When MgNb<sub>2</sub>Se<sub>6</sub> [P4<sub>2</sub>/mnm, tetragonal] is calculated with PET-OMat-S (machine-learned potential), the formation enthalpy is -0.63 eV atom⁻¹. We ran DFT (PBE) on Ga<sub>7</sub>AlP<sub>3</sub>As<sub>5</sub> [Cm, monoclinic] (-1.5% [001] uniaxial strain) and found that its first-shell As bond distance (max.) is 2.488 Å and its strain averaged over the two transverse directions is 0.335 %.